First-principles data

Task: estimate the r2SCAN+rVV10 result for the reaction 1/2 F2(g) → F(surface) on GaAs(110) surface carrying 3.0 adsorbed fluorine atoms per nm², with no adsorbates beforehand (A = 1.35 nm² per surface cell) (remark: this method missed its lab check on metals; a rebuilt layer, which a real surface needn't reach).
Answer: mean energy change of the reaction on going from zero to this coverage -3.64 eV and mean energy change of the reaction on going from 1.5 nm⁻² to this coverage -4.03 eV

Task: estimate the DFT-HSE06 result for yttrium substituting for hafnium complexed with niobium substituting for hafnium in monoclinic HfO2 (defect charge -1, electron spin 1/2, point symmetry ~C1).
Answer: total net spin on hafnium atoms 0.04 electrons, total net spin on niobium atoms 0.77 electrons, total net spin on oxygen atoms 0.20 electrons and total net spin on yttrium atoms 0.00 electrons

Q: What does LAK on r2SCAN geometries give for a Ga atom (bonded to 4 O; 3.22 Å from the defect) at an O vacancy (charge 0; the missing O was bonded to 2 Ga and 1 Zn; nearest metals Ga at 1.7 Å, Zn at 1.7 Å, Ga at 2.4 Å, Ga at 3.2 Å and Ga at 3.5 Å) in amorphous Ga-Zn oxide (Ga:Zn = 2:1) (remark: such values missed their lab check; a learned potential made the glass)?
A: The C_Q(⁷¹Ga) is 15.8 MHz.

Q: What does DFT-PBEsol give for the band of the Ga-O stretch of OH bonded to Ga (the higher in wavenumber of 2 such; one mode per cell) at the reacting site before the step O-H* + AlMe3 → O-AlMe2* + CH4 on a-InGaZnO4 (6.9 OH/nm²) (A_cell = 1.2 nm²) (remark: not checked against measurements; one small patch, and a learned potential made the glass)?
A: The I_IR per cell (E ⊥ surface) is 16 km/mol.

Q: What does HISS give for H at an interstitial site near the interface between the WS2 monolayer and its amorphous HfO2 overlayer (0.4 Å into monolayer WS2 from interface 2, bonded to 1 O in charge state +1 and to 1 Hf in charge state -1) (remark: one site in one model; one charge is only metastable; the same calculation in HSE06 missed its lab check)?
A: The defect level (+1/0) above the valence band edge of monolayer WS2 is 4.46 eV and the defect level (+1/-1) above the valence band edge of monolayer WS2 is 2.99 eV.

Q: What does DFT-r2SCAN give for phosphorus substituting for silicon complexed with phosphorus substituting for silicon in alpha-quartz SiO2 (#154) (μ_tot(q = -1) = 1 μB, μ_tot(q = -2) = 0 μB, q = -1 in a metastable atomic configuration) (remark: one charge is never the lowest (negative U); one vibration describes it poorly; such barriers missed their lab check, and real ones can be far lower)?
A: The classical barrier for electron capture at charge state -1 (configuration-coordinate diagram) is 0.00 eV, the electron capture barrier from Marcus theory (initial charge state -1) is 0.00 eV and the Marcus activation energy for hole capture by the defect in charge state -2 is 1.42 eV.

Q: What does LAK on r2SCAN geometries give for SnO2 (P42/mnm) heavily doped with I to 1.1×10²¹ cm⁻³ (2.08% substitution of O) (periodic array of neutral dopants, undoped r2SCAN lattice, site symmetry m, no SOC) (remark: not checked against measurements; another form is close in energy, and other methods may prefer it)?
A: The calculated average energy of the dopant-induced band in the gap above E_v is 0.23 eV, the calculated lower edge of the in-gap impurity band relative to the VBM is 0.08 eV, the calculated in-gap impurity band maximum above the valence band edge is 0.39 eV, the filling factor of the impurity band within the energy gap is 100 %, the I contribution to the impurity band in the band gap is 25 % and the contribution from the neighbours of I to the impurity band in the band gap is 5 %.

Task: estimate the PBEsol on HSE06 geometries result for Mg on Al's site in theta-Al2O3 (C2/m) (charge +1, spin 1, on the Al site with 6 O at a mean 1.93 Å, about Cs symmetry, nucleus: Al with 4 O at 1.73 to 1.83 Å, 1.83 Å from the atom with the most spin, mean of 2 alike) (remark: the isotropic part lacks core polarization).
Answer: isotropic ²⁷Al HFCC -7.67 MHz and axial part b of the aluminum-27 hyperfine interaction (A∥ = A_iso + 2b) 0.30 MHz